amorphous multicomponent oxide with In, Ga and Zn cations in a mole ratio of 3:1:2, O atom (bonded to 2 In, 1 Ga and 1 Zn; 3.94 Å from the defect) at an O vacancy (charge 0; the missing O was bonded to 3 In; nearest metals In at 1.9 Å, In at 1.9 Å, In at 2.3 Å, Zn at 3.5 Å and Zn at 3.5 Å) by HSE06 on r2SCAN geometries (remark: such values missed their lab check; a learned potential made the glass; the sign means little, as η is near 1) -> ¹⁷O QCC (C_Q) 4.26 MHz